Calculated properties

freestanding (100)-oriented antipolar Pbca HfO2 thin film with a thickness of 6 cation layers, indexed with a = 10.0 Å, b = 5.2 Å, c = 5.0 Å, (2×1) surface cell, unpassivated by LDA on r²SCAN+rVV10 geometries (remark: not checked against measurements) => surface energy γ (mean of both faces) 2.09 J/m², energy with respect to the bulk monoclinic (P21/c) phase 600.4 meV per cation, parent bulk phase energy with the monoclinic (P21/c) bulk set to zero 28.9 meV per cation, vacuum-level difference ΔE_vac between the two sides (absolute value) 0.00 eV